Simulation summary

Crystal; Case; Functional; Remark; Result
CH₃C(CH₃)CH₃(ads) → CH₃C(CH₂)CH₃(ads) + H(ads) on tetragonal WSi₂(112) (Si termination, Si precoverage 14.5 nm⁻²); 1.24 nm² cell; rev-vdW-DF2; "not checked against measurements; the surface itself rearranges; the layer rearranges into a lower form than its reference; an adsorbed state may be short-lived; the search may have missed a lower arrangement of the layer"; reaction energy (each species adsorbed separately) -0.58 eV
reaction Al(CH3CH(CH2)CH3)(Me-amd)* → Al(CH3CH(CH2)CH3)* + Me-amd* on Al/Cu-terminated θ-CuAl2(101); Me-amd: N,N'-dimethylacetamidinate; RPBE//rev-vdW-DF2; this method puts whole depositions too far uphill; reaction energy (each species adsorbed separately) 0.06 eV
reaction Ti(CH3CH(CH2)CH3)CpCl2* → TiCpCl2* + CH3CH(CH2)CH3* on Al-terminated γ-TiAl(110); -; rev-vdW-DF2; this method puts whole depositions too far uphill; reaction energy (each species adsorbed separately) -0.64 eV
CH₂CCHCCH₂(ads) → CH₂CCHCCH(ads) + H(ads) on NiSi(010) (Ni/Si termination, b < a < c); -; r²SCAN+rVV10//rev-vdW-DF2; not checked against measurements; reaction energy (each species adsorbed separately) 0.04 eV
HCHO(ads) → HCO(ads) + H(ads) on Mo(110) at a CH₂CHCHCH₂ precoverage of 1.8 nm⁻²; 1.12 nm² cell; r²SCAN+rVV10//rev-vdW-DF2; "not checked against measurements; the layer has a lower arrangement that the search missed"; reaction energy (each species adsorbed separately) -0.68 eV
elementary step SiCl₂CH₃* → CH₃* + SiCl₂* on Ti₅Si₃(0001) with mixed Si/Ti termination; -; rev-vdW-DF2; "not checked against measurements; the program warned about an electronic state"; reaction energy (each species adsorbed separately) -0.53 eV
CH₂OH(a) → CH₂(a) + OH(a) on the rhodium (100) surface; -; RPBE//rev-vdW-DF2; not checked against measurements; reaction energy (each species adsorbed separately) -0.37 eV
Al(CH₃CH(CH₂)CH₃)3Cl* + RuCl(CO)₃* → Al(CH₃CH(CH₂)CH₃)2Cl* + Ru(CH₃CH(CH₂)CH₃)Cl(CO)₃* on the Al/Ru-terminated RuAl(110) surface; -; RPBE//rev-vdW-DF2; "this method puts whole depositions too far uphill; a ligand is bound by another atom than usual"; reaction energy (each species adsorbed separately) -1.04 eV
elementary step cod* + O* → cyclo[CH₂CH₂CHCHCH₂CHCHCH]* + OH* on the Pt(111) surface; cod: 1,5-cyclooctadiene; RPBE//rev-vdW-DF2; not checked against measurements; reaction energy (each species adsorbed separately) -0.22 eV
otherwise H-covered Ge(001)-2×1; "reaction PH2* + H* → PH* + H2(g) (elimination from an adsorbed fragment; the group's H leaves with the other site's H) at neighbouring atoms of two dimers in one row (Ge-PH2 and Ge-H), 2.56 nm² cell"; r²SCAN+rVV10; "not checked against measurements; its electronic state is in doubt; the path's product lies well above the lowest"; "reaction energy (to the adsorbed products, before desorption) 2.01 eV; desorption energy of the gaseous product 0.02 eV"
amorphous InGaZnO4 with 6.9 OH per nm²; "reaction O-SnCl3* + H2O → O-SnCl2(OH)* + HCl (co-reactant's ligand exchange; following O-H* + SnCl4 → O-SnCl3* + HCl; the grafted Sn is bonded to one O and one OH of the surface), 1.16 nm² cell"; RPBE//r²SCAN+rVV10; "not checked against measurements; one patch of a glass that a learned potential made"; reaction energy (from the separated reactants to the separated products) 0.47 eV
dissociation of adsorbed MoBr₂ into adsorbed MoBr and Br on Mo/Si-terminated tetragonal MoSi₂(110); -; rev-vdW-DF2; this method puts whole depositions too far uphill; reaction energy (each species adsorbed separately) 0.61 eV
surface reaction AlH₂Cl* → AlHCl* + H* on aluminum-terminated D023-ZrAl₃(110); -; r²SCAN+rVV10//rev-vdW-DF2; this method puts whole depositions too far uphill; reaction energy (each species adsorbed separately) 0.23 eV
H₂(ads) → 2 H(ads) on acac-covered Ir(211) (2.2 ligands nm⁻²); 1.82 nm² cell, acac: acetylacetonate; rev-vdW-DF2; "not checked against measurements; it may split as it lands"; reaction energy (each species adsorbed separately) -0.83 eV
the reaction CHCHC(C)CHCH* → CHCHCCHCH* + C* on Si-terminated HfSi(210) (axes b < c < a); -; rev-vdW-DF2; "not checked against measurements; the surface itself rearranges"; reaction energy (each species adsorbed separately) 0.15 eV
hydroxylated α-cristobalite SiO₂(101) with 4.9 single silanols per nm²; reaction O-H* + FeCp2 → O-Fe(C5H5)* + CpH (first ligand exchange), 1.63 nm² cell; r²SCAN+rVV10; "not checked against measurements; the path was followed in a higher electronic state"; "reaction energy (from the separated reactants to the adsorbed products, before desorption) 0.48 eV; desorption energy of the gaseous product 0.77 eV"
the reaction (CH3)3CNH* → CH3C(CH3)NH* + CH3* on Hf/N-terminated HfN(100); -; optB88-vdW//rev-vdW-DF2; not checked against measurements; reaction energy (each species adsorbed separately) -0.11 eV
reaction Al(iPr-amd)(CH3)* → Al(iPr-amd)* + CH3* on Al-terminated NiAl(100); iPr-amd: N,N'-diisopropylacetamidinate; optB88-vdW//rev-vdW-DF2; this method puts whole depositions too far uphill; reaction energy (each species adsorbed separately) 0.04 eV
amorphous-phase La₂Si₂O₇; reaction La-O + HBr → La-Br + H-O of one molecule with one La-O bond, at one 2.52 Å bond picked as typical, with the attacked La bonded to 8 O, and the leaving O to 1 Si and 3 La at angles of 96°, 113° and 125° to the bond; r²SCAN+rVV10; "this method missed its lab check on reaction energies; a learned potential made the glass; other bonds change too; the search is unsure in glasses with a metal; the molecule falls apart with no barrier; the attacked bond doesn't fully break"; reaction energy (from the free gas and the empty glass, negative if favourable) 0.62 eV
the reaction SiCl2F* → SiClF* + Cl* on Si-terminated Mo5Si3(110); -; optB88-vdW//rev-vdW-DF2; not checked against measurements; reaction energy (each species adsorbed separately) -0.72 eV
fluorinated (110) surface of rutile TiO₂ carrying 5.2 F/nm² in terminal positions and 5.2 F/nm² in bridging positions; etch step *TiF + *O + HF(g) + H2O(g) → *TiF-F + *O-H + H2O(g) (HF splitting its H-F bond over TiF and O, with H2O as the proton's relay), 1.15 nm² cell; RPBE//r²SCAN+rVV10; "not checked against measurements; sensitive to the slab's thickness; the product is barely a minimum; the surface is metastable, as it has a lower form"; reaction energy (from the separated reactants to the adsorbed products, before desorption) 0.80 eV
CH₂CHCH* → CHCHCH* + H* on Al/Cu-terminated η2-CuAl(001) (axes b < c < a); -; optB88-vdW//rev-vdW-DF2; not checked against measurements; reaction energy (each species adsorbed separately) 0.29 eV
reaction Zr(CH3O)(MeCp)2(CH3)* → Zr(CH3O)(MeCp)(CH3)* + (MeCp)* on Si-terminated ZrSi2(021) (axes c < a < b); -; optB88-vdW//rev-vdW-DF2; this method puts whole depositions too far uphill; reaction energy (each species adsorbed separately) -0.62 eV
fragmentation of surface-bound Ni(CH₃CH(CH₃)NC(CH₃)NC(CH₃)CH₃) into adsorbed atomic nickel and adsorbed CH₃CH(CH₃)NC(CH₃)NC(CH₃)CH₃ on the aluminum-terminated Ni₂Al₃(101̄1) facet; -; r²SCAN+rVV10//rev-vdW-DF2; this method puts whole depositions too far uphill; reaction energy (each species adsorbed separately) 0.04 eV